{"formula": "Ta2NiAl3", "sg": "#166", "xc": "r²SCAN", "shear modulus [GPa]": 133, "Young's modulus [GPa]": 321}
{"formula": "NaCa2Ga2N2F", "sg": "#139", "xc": "r²SCAN", "shear modulus [GPa]": 51, "Young's modulus [GPa]": 126}
{"formula": "TlScSe2", "sg": "P63/mmc", "xc": "r2SCAN+rVV10", "shear modulus [GPa]": 29, "Young's modulus [GPa]": 72}
{"formula": "B1 thorium monoselenide", "xc": "r²SCAN", "shear modulus [GPa]": 30, "Young's modulus [GPa]": 82}
{"formula": "15R-zinc sulfide", "xc": "r2SCAN+rVV10", "shear modulus [GPa]": 35, "Young's modulus [GPa]": 92, "experiment": "ZnS (F-43m): Young's modulus = 74 GPa (polycrystal, standard CVD); ZnS (sphalerite, F-43m): shear modulus = 31.5 GPa (298 K)"}
{"formula": "ScBe2C2", "sg": "#164", "xc": "r²SCAN", "shear modulus [GPa]": 142, "Young's modulus [GPa]": 339}
{"formula": "Ti2BN", "sg": "#63", "xc": "r²SCAN", "shear modulus [GPa]": 164, "Young's modulus [GPa]": 401}
{"formula": "Li14Mg4Cd2ZnSi7Te28", "sg": "#8", "xc": "r²SCAN", "shear modulus [GPa]": 12, "Young's modulus [GPa]": 31}